First-principles data

## polar orthorhombic (Pca21) ZrO₂ with Sc on 6.25% of the cation sites and H on 3.12% of the anion sites, stress-free, one quasi-random Zr30Sc2O62H2 cell
r²SCAN+rVV10 results
volume per cation: 33.81 Å³
average anion off-centering along the polar direction, relative to the fluorite sites: 0.282 Å

## Si₂Ti (space group Fddd), randomly distributed Mg_Ti substitutional defects, 2.9 per 100 lattice sites, or 9% of the Ti sites
r²SCAN on PBEsol geometries results
density of states at the Fermi level: 0.34 states/(eV atom)

## gas-phase addition Mo((CH3)3CN)2(N(CH3)2)2 + BH3 → MoH(BH2NC(CH3)3)((CH3)3CN)(N(CH3)2)2
ωB97X-D3(BJ) results
remark: a species has a lower, rearranged form
r_B–H (broken bond, product geometry): 2.82 Å
B–H Mayer bond order in the product (broken bond): 0.00
distance between the newly bonded Mo and H atoms in the product: 1.71 Å
Mayer bond order between the newly bonded Mo and H atoms in the product: 0.89
distance between the newly bonded B and N atoms in the product: 1.38 Å
Mayer bond order between the newly bonded B and N atoms in the product: 1.33

## wurtzite GaN (space group P63mc), interstitial Ir, charge +3, atom: Ga with 4 N at 1.81 to 2.10 Å and 1 Ir at 2.33 Å, 2.3 Å from the defect
r2SCAN meta-GGA results
net Bader charge on Ga in the ground state: 1.58 e
change in Ga Bader charge relative to the perfect crystal: -0.03 e

## m-O₂Zr, pair made of niobium at the zirconium position and interstitial oxygen, charge -2, spin 1/2, about C1 symmetry, nucleus: O with 2 Zr at 2.05 to 2.08 Å and 1 Nb at 2.14 Å, 2.14 Å from the atom with the most spin
HSE06 hybrid DFT results
¹⁷O HFC principal value Aii (lowest in magnitude): 1.91 MHz
¹⁷O principal hyperfine coupling constant (middle by magnitude): 4.39 MHz
principal component of A(¹⁷O) with the largest absolute value: -4.41 MHz
core contribution to the ¹⁷O Fermi contact term: -0.03 MHz

## a-InZnO (In:Zn = 1:5), O atom (bonded to 4 Zn; 3.29 Å from the defect) at interstitial H (charge +1; as a hydroxyl; nearest metals Zn at 2.3 Å, Zn at 2.3 Å, Zn at 2.6 Å, Zn at 2.6 Å and Zn at 2.7 Å)
r2SCAN meta-GGA results
remark: not checked against measurements; a learned potential made the glass; without the cell's charged background, about 0.2 eV higher per unit of positive charge; with the core hole its sign may differ
initial-state O 1s core-level shift (CLS) from the mean O binding energy in the defect-free film: 0.20 eV
defect-induced initial-state shift in the O 1s binding energy of the same atom: -0.09 eV

## baddeleyite-type HfO₂, pair made of barium at the hafnium position and an interstitial hydrogen atom, in its lowest form at each charge
HSE06 hybrid DFT results
remark: it may have changed its form; not checked against measurements
ε(-1/-3) − E_VBM at -2% biaxial (001) strain: 4.225 eV
thermodynamic transition level ε(-1/-3) relative to the valence band maximum, uniaxial stress along [100] giving -1% strain: 4.376 eV

## amorphous indium gallium zinc oxide with an atomic ratio of In:Ga:Zn = 1:2:1, O atom (neighbours Ga at 1.75 Å (which has 3 O), Zn at 1.98 Å (4 O), In at 2.25 Å (6 O); 3.41 Å from the defect) at an O vacancy (charge +2; the missing O was bonded to 2 In and 1 Ga; nearest metals Ga at 2.4 Å, In at 2.4 Å, In at 2.4 Å, Zn at 3.0 Å and In at 3.6 Å)
HSE06 on r²SCAN geometries results
remark: such values missed their lab check; a learned potential made the glass
C_Q(¹⁷O): -5.30 MHz
electric field gradient asymmetry parameter: 0.85

## amorphous In-Ga-Zn oxide (In:Ga:Zn = 3:2:1), O atom (neighbours Ga at 1.80 Å (which has 4 O), In at 2.10 Å (5 O), In at 2.16 Å (6 O)), defect-free, quenched sample 6
r2SCAN meta-GGA results
remark: not checked against measurements; a learned potential made the glass
initial-state O 1s core-level shift (CLS) from the mean O binding energy in the defect-free film: 0.04 eV

## bare Si₀.₅Ge₀.₅(100) slab with surface dimers buckled in a p(2 × 2) pattern, C atom (in CH3; bonded to 3 H, and to Si of the surface) of reacted Pt(MeCp)Me3 (split into C8H13Pt (on Ge and Si) and CH3 (on Si)), coverage 0.82 per nm²
r²SCAN ΔSCF on r²SCAN+rVV10 geometries results
remark: its lab check passed, but had no case like this; one random arrangement of the alloy; other products may be lower
EB(C 1s) (adsorbate-free surface E_vac = 0, calibrated to one experimental line): 288.83 eV

## gas-phase protolysis Pt(acac)2 + H2O2 → Pt(acac)(OOH) + Hacac, Hacac: acetylacetone (enol), acac: acetylacetonate
ωB97M-V//ωB97X-D3(BJ) results
remark: this method missed its lab check on activation energies; the saddle lies below the separated products; part of the path wasn't followed, so the barrier may be higher; a far lower saddle may exist
ΔH‡(298 K) relative to separated reactants on the singlet surface: 37.1 kJ/mol

## a-InZnO (In:Zn = 2:1), O atom (of a hydroxyl; neighbours Zn at 2.08 Å (which has 5 O), In at 2.17 Å (6 O), In at 2.32 Å (6 O); H at 0.981 Å; 0.98 Å from the defect) at interstitial H (charge -1; as a hydroxyl; nearest metals In at 2.2 Å, In at 2.5 Å, Zn at 2.5 Å, In at 2.9 Å and Zn at 3.2 Å)
r2SCAN meta-GGA results
remark: such values missed their lab check; a learned potential made the glass; it may ionize in a larger cell; metals trap two of the electrons, and in HSE06 such forms are almost never as stable as charge +1
C_Q(¹⁷O): -6.07 MHz
electric field gradient asymmetry parameter: 0.50

## interstitial O near SiO₂ on the (0001)/(000-1) faces of 4H-SiC, model 3, 0.7 Å into the amorphous SiO2 from interface 1, the Si face, (0001), of 4H-SiC against SiO2, bonded to 1 C + 1 Si at charge +2, bonded to 2 Si at charge -2
HISS results
remark: one site in one model; one charge is only metastable; a charge may be bound only by the small cell; the same calculation in HSE06 missed its lab check
0/-1 CTL referenced to the 4H-SiC VBM: 4.14 eV
-1/-2 CTL referenced to the 4H-SiC VBM: 4.01 eV

## As₂Se₃ in non-crystalline form, reaction As-Se + HCl → As-Cl + H-Se of one molecule with one As-Se bond, at one 2.4 Å bond picked as typical, with the attacked As bonded to 3 Se, and the leaving Se to 1 Se and 1 As at an angle of 97° to the bond
PBE0-D3(BJ) on r²SCAN+rVV10 geometries results
remark: a learned potential made the glass
calculated zone-center band gap of the bare supercell before adding the molecule: 2.72 eV
calculated Eg (supercell, Γ, pre-reaction complex): 2.67 eV
calculated Eg(Γ) of the product cell: 2.68 eV

## (101) surface of α-cristobalite SiO₂ with 4.9 Q³ silanols per nm², reaction O-Sn(NMe2)2(OH)* + H2O → O-Sn(NMe2)(OH)2* + HNMe2 (co-reactant's ligand exchange; following O-H* + Sn(NMe2)4 → O-Sn(NMe2)3* + HNMe2 and then O-Sn(NMe2)3* + H2O → O-Sn(NMe2)2(OH)* + HNMe2; the grafted Sn is bonded to one O of the surface), 1.63 nm² cell
HSE06-D3(BJ)//r²SCAN+rVV10 results
remark: not checked against measurements
binding energy of the reactant to the surface (negative if bound): -0.79 eV
net energy change from isolated reactants to isolated products: -0.17 eV
energy of reaction with all products still adsorbed, relative to the isolated reactants: -1.30 eV
desorption energy of the gas-phase product: 1.13 eV

## product complex of the gas-phase protolysis TaCp(CO)4 + PH3 → Ta(PH2)(CO)4 + CpH, singlet
ωB97X-D3(BJ) results
r(Ta–C) of the scissile bond: 2.31 Å
Ta-C Mayer bond order (bond broken by the reaction): 2.17
r(H–P) of the scissile bond: 4.66 Å
H-P Mayer bond order (bond broken by the reaction): 0.00
tantalum–phosphorus distance for the bond that the reaction forms: 2.61 Å
Ta-P MBO (bond formed on reaction): 0.91

## hydroxylated anatase TiO₂ (001) facet with 4.7 singly coordinated OH groups per nm², surface O atom (bonded to 2 Ti, and to Mo of the adsorbate; 0.9 Å below the adsorbate-free surface's top heavy atom) beside intact adsorbed MoO2Cl2, coverage 0.78 per nm²
r²SCAN+rVV10 results
remark: the real surface's full reconstruction is left out
O-Ti bond length (min): 2.01 Å
longest O–Ti bond length: 2.07 Å
r(O_surf–Mo_ads): 1.93 Å

## β-N₄Si₃, rhodium at the silicon position, charge 0, spin 1/2, about Cs symmetry, nucleus: N with 3 Si at 1.72 Å, 4.41 Å from the atom with the most spin
r²SCAN on HSE06 geometries results
remark: in a test radical the isotropic part was over 25% off the all-electron value
¹⁴N isotropic hyperfine coupling constant: 4.65 MHz
axial part b of the ¹⁴N hyperfine interaction (A∥ = a_iso + 2b): 1.08 MHz

## a-GaZnO (Ga:Zn = 1:1), O atom (bonded to 1 Ga and 2 Zn; 3.12 Å from the defect) at interstitial H (charge +1; as a hydroxyl; nearest metals Zn at 2.4 Å, Zn at 2.4 Å, Zn at 2.4 Å, Zn at 2.7 Å and Ga at 2.7 Å)
r2SCAN meta-GGA results
remark: such values missed their lab check; a learned potential made the glass
C_Q(¹⁷O): 4.75 MHz
electric field gradient asymmetry parameter: 0.59

## Ge-alloyed polar Pca2₁ Hf₀.₇₅Zr₀.₂₅O₂ with Ge on 3.12% of cation sites, stress-free, one quasi-random Hf23Zr8GeO64 cell
r²SCAN+rVV10 results
volume per cation: 33.27 Å³
average anion off-centering along the polar direction, relative to the fluorite sites: 0.267 Å

## the gas-phase reaction In(NMe2)3 → In(NMe2)2 + NMe2
a collision-limit estimate on ωB97M-V//PBE0-D3(BJ) results
remark: not checked against measurements
log10 of an upper bound on the high-pressure rate constant in s⁻¹ at 300 °C: -0.9
log10 of an upper bound on the high-pressure rate constant in s⁻¹ at 400 °C: 2.3

## wurtzite AlN with Y on 8.33% of the cation sites, (0001) film at +1% biaxial strain, one quasi-random Al44Y4N48 cell, uniform polarization reversal through the layered hexagonal structure
DFT-LDA results
remark: the same calculation in r2SCAN+rVV10 missed its lab check; real films switch at far lower fields
homogeneous-switching coercive field from the path's steepest slope, forward: 29.1 MV/cm
ideal coercive field from the steepest point of the switching energy profile, backward: 29.0 MV/cm

## amorphous indium gallium zinc oxide with an atomic ratio of In:Ga:Zn = 4:1:1, O atom (of a hydroxyl; neighbours Zn at 2.10 Å (which has 4 O), In at 2.25 Å (5 O), In at 2.28 Å (6 O); H at 0.973 Å; 0.97 Å from the defect) at interstitial H (charge -1; as a hydroxyl; nearest metals Zn at 2.3 Å, In at 2.6 Å, In at 2.6 Å, Zn at 2.9 Å and In at 3.0 Å)
HSE06 ΔSCF on r²SCAN geometries results
remark: a learned potential made the glass; it may ionize in a larger cell; metals trap two of the electrons, and in HSE06 such forms are almost never as stable as charge +1; without the cell's charged background, about 0.2 eV higher per unit of positive charge
O 1s XPS binding energy shift vs. the mean over O atoms in the defect-free film: 1.54 eV

## amorphous Al2O3 on amorphous InGaZnO4, Ga atom (bonded to 3 O at 1.79 to 1.83 Å and 1 F at 1.91 Å; bonded to the added F; 0.4 Å into the amorphous InGaZnO4 from the interface) at an O vacancy with added F (charge +1; 0.9 Å into the amorphous Al2O3 from the interface) in a stack
PBEsol ΔSCF on HSE06 geometries results
remark: atoms' shifts narrowly missed their lab check; one small model of the interface; includes a wider rearrangement of the stack; atoms move off their sites
EB(Ga 2p, with defect) − EB(Ga 2p, same atom without defect): 0.47 eV
Ga 2p core-level shift in the initial-state approximation, with respect to the same atom in the absence of the defect: 0.35 eV
final-state (screening) contribution to the Ga 2p binding energy shift relative to the same atom in the defect-free structure: 0.12 eV

## amorphous indium gallium zinc oxide with an atomic ratio of In:Ga:Zn = 10:1:1, O atom (bonded to 4 In; to 3 In without the defect; 2.74 Å from the defect) at an O vacancy with one H 2.5 Å away (charge -1; as H on metal; the missing O was bonded to 2 In and 1 Ga; the metals nearest to the vacant site are In at 1.4 Å, Ga at 1.6 Å, In at 2.2 Å, In at 3.2 Å and In at 3.5 Å)
r2SCAN meta-GGA results
remark: not checked against measurements; a learned potential made the glass; metals trap two of the electrons, and in HSE06 such forms are almost never as stable as charge +1; without the cell's charged background, about 0.2 eV higher per unit of positive charge; with the core hole its sign may differ
initial-state O 1s core-level shift (CLS) from the mean O binding energy in the defect-free film: 0.23 eV
defect-induced initial-state shift in the O 1s binding energy of the same atom: 0.39 eV

## 2-atom rhenium nucleus on the clean InP(110) surface, lowest form found, including any reaction with the surface
HSE06+D3(BJ)//r²SCAN+rVV10 results
remark: the same calculation in r2SCAN+rVV10 missed its lab check; may include a change of the surface itself; an atom lies within the surface; it reacts with the surface, and a lower structure may well be missing
Eb/n relative to isolated adatoms (positive = attractive): 1.18 eV
average binding energy per atom of the supported cluster, free-atom reference (positive = bound): 5.10 eV

## hydrogen interstitial near the heterointerface of an amorphous HfO₂ film on amorphous In₂O₃, 3.4 Å into the amorphous HfO2 from interface 1, bonded to 1 O at charge +1, bonded to 2 Hf at charge -1
TASK results
remark: one site in one model; one charge is only metastable; not converged with the cell's size; its depth differs with its charge; the same calculation in HSE06 missed its lab check
Et − Ev (+1/-1), a-In₂O₃: 2.79 eV

## N-site dangling bond with two Si back-bonds occupied by S instead of N, near the Si₃N₄/Si(001) interface, 0.4 Å into the amorphous Si3N4 from interface 1
HSE06 hybrid DFT results
remark: one site in one model; shallow levels aren't counted; its depth differs with its charge
thermodynamically stable charge state across the entire band gap of Si: 0.00 e

## amorphous indium gallium zinc oxide with an atomic ratio of In:Ga:Zn = 1:1:4, nearest metal to an H on metal at interstitial H (charge -1)
HSE06 ΔSCF on r²SCAN geometries results
remark: not checked against measurements; a learned potential made the glass; without the cell's charged background, about 0.2 eV higher per unit of positive charge; some sites include a lasting rearrangement of the glass; most sites probably have a lower form
avg. ΔBE(Zn 2p) (17 Zn sites, vs. mean Zn BE of the defect-free film): 0.11 eV
Zn 2p CLS (min. of 17 Zn sites, site BE minus average Zn BE in the defect-free film): -0.27 eV
highest Zn 2p core-level shift among 17 Zn sites, relative to the mean Zn 2p binding energy of the defect-free film: 0.49 eV

## Cl-adsorbed Ge(100) (θ = 9.4 Cl/nm², clean starting surface: p(2×2), buckled dimers), 1.28 nm² cell
r²SCAN+rVV10 results
remark: a rebuilt layer, which a real surface needn't reach
mean net Bader charge before modification, lifted surface Ge atoms bonded to 2 added Cl atoms: 0.03 e
mean Bader charge on the modified surface, lifted Ge bonded to 2 added Cl: 0.98 e

## a Ga vacancy near the interface of SiO2 on the polar faces of GaN, 5.9 Å into the GaN from interface 1, the Ga face, (0001), of GaN against SiO2, at a site bonded to 4 N
HSE06 hybrid DFT results
remark: one site in one model; the defect moves or rebonds away from this site; not converged with the cell's size; an unsure charge correction; this method missed its lab check
effective correlation energy U (negative for negative-U behavior), charge state +3: 0.68 eV

## Cu(100) (clean surface), surface Cu atom (bonded to 8 Cu, and to 2 C of the adsorbate; 0.2 Å above the adsorbate-free surface's top heavy atom) beside intact adsorbed hexafluoroacetylacetone (enol), coverage 0.99 per nm²
PBEsol ΔSCF on r²SCAN+rVV10 geometries results
remark: its lab check passed, but had no case like this
Cu 2p3/2 BE (vs. EF, one-point calibration to experiment): 932.70 eV
Cu 2p3/2 CLS relative to the substrate component: -0.11 eV